Simulation summary

LiMg$_2$Al$_2$PTe$_4$ [P2$_1$, No. 4]
functional: r2SCAN
G: 18 GPa
Young modulus: 48 GPa